Calculated properties

According to ωB97M-V//r²SCAN+rVV10, the reaction Al* + 3 F* + H2(g) → Al vacancy + AlHF2(g) + HF(g) at a top Al atom (originally bonded to 5 F) on (11-20) facet of α-AlF3 (1.39 nm² surface cell) (remark: r2SCAN+rVV10 missed its lab check on which materials etch) has an energy change of the overall reaction per etched atom of 5.57 eV.